DFT results

## Ta2Pd (P4/nmm)
PBEsol results
electronic DOS in a window of about ±0.4 eV centered on the Fermi energy: 0.785 states/eV per atom

## Ti<sub>2</sub>As (I4/mmm)
PBEsol+DMFT results
largest local d moment surviving at long times in the paramagnet: 0.196 Bohr magnetons
largest equal-time local magnetic moment of any d shell: 1.658 Bohr magnetons
quasiparticle mass enhancement: 1.247

## CePtSi (I4<sub>1</sub>md)
PBEsol results
heat of formation: -1.07 eV per atom

## Cs2LaScCd2S6 (Amm2), 2 + 2 superlattice
PBEsol results
remark: doubtful
electron effective mass: 1.14 mₑ